First-principles data

At the harmonic transition-state theory on optB88-vdW//rev-vdW-DF2 level, the reaction of adsorbed hfac with adsorbed N2H4 to give adsorbed Hhfac and adsorbed NH2NH on Ir(100) (Hhfac: hexafluoroacetylacetone (enol), hfac: hexafluoroacetylacetonate) (remark: the same calculation in rev-vdW-DF2 missed its lab check on barriers) shows a common logarithm of the rate constant of the forward reaction in s⁻¹ per site, at 200 °C and unit coverages of 9.9, a common logarithm of the rate constant of the forward reaction in s⁻¹ per site, at 300 °C and unit coverages of 10.3, a common logarithm of the rate constant of the forward reaction in s⁻¹ per site, at 400 °C and unit coverages of 10.6 and a common logarithm of the rate constant of the back reaction in s⁻¹ per site, at 300 °C and unit coverages of 8.9. At the harmonic transition-state theory on RPBE//rev-vdW-DF2 level, Al(CH3)3* dissociation into Al(CH3)2* and CH3* on I-precovered Mo(110) (5.3 I/nm²) (1.12 nm² cell) (remark: getting through the layer probably has a higher barrier; DFT didn't follow the whole path; may be too fast, as any rise to the separated fragments isn't counted; the reactant is unbound in this method, so this means little) shows a log10(k_1/s⁻¹), forward step, T = 200 °C of -3.9, a log10(k_1/s⁻¹), forward step, T = 300 °C of -1.6 and a log10(k_1/s⁻¹), forward step, T = 400 °C of 0.0. At the harmonic transition-state theory on r2SCAN+rVV10//rev-vdW-DF2 level, the reaction Hf(N(CH3)2)2CpN* → Hf(N(CH3)2)CpN* + N(CH3)2* on Hf/N-terminated HfN(100) (remark: the same calculation in rev-vdW-DF2 missed its lab check on barriers) shows a log10(k_1/s⁻¹), forward step, T = 200 °C of 9.7, a log10(k_1/s⁻¹), forward step, T = 300 °C of 10.3, a log10(k_1/s⁻¹), forward step, T = 400 °C of 10.7 and a common logarithm of the rate constant of the back reaction in s⁻¹ per site, at 300 °C and unit coverages of 5.6. According to harmonic transition-state theory on optB88-vdW//rev-vdW-DF2, CH2CCHC* → CHCCHC* + H* on Al/Ru-terminated RuAl(110) (remark: the same calculation in rev-vdW-DF2 missed its lab check on barriers) has a log10(k_1/s⁻¹), forward step, T = 200 °C of 9.4, a log10(k_1/s⁻¹), forward step, T = 300 °C of 10.0, a log10(k_1/s⁻¹), forward step, T = 400 °C of 10.4 and a common logarithm of the rate constant of the back reaction in s⁻¹ per site, at 300 °C and unit coverages of 6.8. At the harmonic transition-state theory on rev-vdW-DF2 level, the reaction Co(PF3)3* → Co(PF3)2* + PF3* on Co/Si-terminated CoSi2(110) (remark: this method missed its lab check on barriers) shows a log10(k_1/s⁻¹), forward step, T = 200 °C of 3.9, a log10(k_1/s⁻¹), forward step, T = 300 °C of 5.4, a log10(k_1/s⁻¹), forward step, T = 400 °C of 6.5 and a common logarithm of the rate constant of the back reaction in s⁻¹ per site, at 300 °C and unit coverages of 2.8. At the harmonic transition-state theory on RPBE//rev-vdW-DF2 level, the elementary step Al(Me-amd)(CH3)* → Al(CH3)* + Me-amd* on the Al-terminated Ni2Al3(10-11) surface (Me-amd: N,N'-dimethylacetamidinate) shows a log10(k_1/s⁻¹), forward step, T = 200 °C of 7.5, a log10(k_1/s⁻¹), forward step, T = 300 °C of 8.6, a log10(k_1/s⁻¹), forward step, T = 400 °C of 9.4 and a common logarithm of the rate constant of the back reaction in s⁻¹ per site, at 300 °C and unit coverages of 2.6. According to harmonic transition-state theory on rev-vdW-DF2, the reaction SiICH2CHCH2* → CH2CHCH2* + SiI* on Ni/Si-terminated NiSi(010) (axes b < a < c) (remark: this method missed its lab check on barriers; the saddle has no imaginary mode on a rigid slab; the barrier may be too low, as DFT didn't follow the whole path) has a log10(k_1/s⁻¹), forward step, T = 200 °C of 1.7, a log10(k_1/s⁻¹), forward step, T = 300 °C of 3.7, a log10(k_1/s⁻¹), forward step, T = 400 °C of 5.0 and a common logarithm of the rate constant of the back reaction in s⁻¹ per site, at 300 °C and unit coverages of 3.7. According to harmonic transition-state theory on rev-vdW-DF2, the reaction CH3NC(CH3)(O)NCH3* → CH3NC(CH3)O* + CH3N* on Cu(111) (remark: this method missed its lab check on barriers) has a log10(k_1/s⁻¹), forward step, T = 200 °C of 10.4, a log10(k_1/s⁻¹), forward step, T = 300 °C of 11.0, a log10(k_1/s⁻¹), forward step, T = 400 °C of 11.4 and a common logarithm of the rate constant of the back reaction in s⁻¹ per site, at 300 °C and unit coverages of -3.7. According to harmonic transition-state theory on RPBE//rev-vdW-DF2, the reaction MoO2Br* → MoOBr* + O* on Mo/Si-terminated tetragonal MoSi2(110) (remark: only an estimate, as no saddle converged) has a log10(k_1/s⁻¹), forward step, T = 200 °C of 7.7, a log10(k_1/s⁻¹), forward step, T = 300 °C of 8.5, a log10(k_1/s⁻¹), forward step, T = 400 °C of 9.0 and a common logarithm of the rate constant of the back reaction in s⁻¹ per site, at 300 °C and unit coverages of 7.0. According to harmonic transition-state theory on RPBE//rev-vdW-DF2, the dissociation of adsorbed ZnCl2 into adsorbed ZnCl and Cl on Zn-precovered Ru(0001) (15.7 Zn atoms per nm²) (1.02 nm² cell) has a log10(k_1/s⁻¹), forward step, T = 200 °C of 11.8, a log10(k_1/s⁻¹), forward step, T = 300 °C of 11.9, a log10(k_1/s⁻¹), forward step, T = 400 °C of 11.9, a common logarithm of the rate constant of the back reaction in s⁻¹ per site, at 300 °C and unit coverages of 11.2 and a log10 of the reactive uptake coefficient per gas-surface collision at T = 300 °C of -2.2. According to harmonic transition-state theory on rev-vdW-DF2, CH2CHCHCCH2* → CH2CCHCCH2* + H*, Al/Cu-terminated η2-CuAl(001), axes b < c < a (remark: this method missed its lab check on barriers) has a log10(k_1/s⁻¹), forward step, T = 200 °C of -0.3, a log10(k_1/s⁻¹), forward step, T = 300 °C of 2.1, a log10(k_1/s⁻¹), forward step, T = 400 °C of 3.7, a common logarithm of the rate constant of the back reaction in s⁻¹ per site, at 300 °C and unit coverages of 6.6 and a log10 of the reactive uptake coefficient per gas-surface collision at T = 300 °C of 0.0. At the harmonic transition-state theory on optB88-vdW//rev-vdW-DF2 level, the dissociation of adsorbed SiCl4 into adsorbed SiCl3 and Cl on CO-precovered Co/Si-terminated CoSi(100) (3.4 CO/nm²) (1.17 nm² cell) (remark: the same calculation in rev-vdW-DF2 missed its lab check on clean surfaces' barriers; DFT didn't follow the whole path; may be too fast, as any rise to the separated fragments isn't counted) shows a log10(k_1/s⁻¹), forward step, T = 200 °C of 7.0, a log10(k_1/s⁻¹), forward step, T = 300 °C of 8.0 and a log10(k_1/s⁻¹), forward step, T = 400 °C of 8.7. At the harmonic transition-state theory on r2SCAN+rVV10//rev-vdW-DF2 level, the reaction CH2CHCH2* → CH2CHCH* + H* on Ni-terminated δ-Ni2Si(100) (axes b < a < c) precovered with 11.5 Si per nm² (1.05 nm² cell) (remark: the same calculation in rev-vdW-DF2 missed its lab check on clean surfaces' barriers; the surface itself rearranges; the barrier may be too high, as the path starts above the reactants' lowest state) shows a log10(k_1/s⁻¹), forward step, T = 200 °C of -0.6, a log10(k_1/s⁻¹), forward step, T = 300 °C of 1.9 and a log10(k_1/s⁻¹), forward step, T = 400 °C of 3.7. According to harmonic transition-state theory on rev-vdW-DF2, CH3NH* → CH3N* + H* over the clean Al-terminated D023-ZrAl3(110) surface (remark: this method missed its lab check on barriers) has a log10(k_1/s⁻¹), forward step, T = 200 °C of 0.6, a log10(k_1/s⁻¹), forward step, T = 300 °C of 2.8, a log10(k_1/s⁻¹), forward step, T = 400 °C of 4.4 and a common logarithm of the rate constant of the back reaction in s⁻¹ per site, at 300 °C and unit coverages of 3.5. At the harmonic transition-state theory on RPBE//rev-vdW-DF2 level, the elementary step Ni(cyclo[C(CHCH3)CHCHCHCH])(ads) → Ni(ads) + cyclo[C(CHCH3)CHCHCHCH](ads) on the Ni(111) surface (remark: an adsorbate's ring lies on the surface, and has nearly left its metal) shows a log10(k_1/s⁻¹), forward step, T = 200 °C of 8.2, a log10(k_1/s⁻¹), forward step, T = 300 °C of 8.9 and a log10(k_1/s⁻¹), forward step, T = 400 °C of 9.4. According to harmonic transition-state theory on r2SCAN+rVV10//rev-vdW-DF2, the reaction vtms* → Si(CH3)2(CHCH2)* + CH3* on Al/Cu-terminated θ-CuAl2(101) (vtms: vinyltrimethylsilane, SiC5H12) (remark: the same calculation in rev-vdW-DF2 missed its lab check on barriers) has a log10(k_1/s⁻¹), forward step, T = 200 °C of -0.4, a log10(k_1/s⁻¹), forward step, T = 300 °C of 2.0, a log10(k_1/s⁻¹), forward step, T = 400 °C of 3.7, a common logarithm of the rate constant of the back reaction in s⁻¹ per site, at 300 °C and unit coverages of 1.9 and a log10 of the reactive uptake coefficient per gas-surface collision at T = 300 °C of -7.3.